MgRuRhSi (F4̄3m), Ge at the Si position, site fraction 1/8 by DFT-r2SCAN → unit cell dimension a 5.953 Å, average distance from the impurity site to the 8 nearest atoms 2.602 Å, per-atom volume change ΔV/V0 0.631 %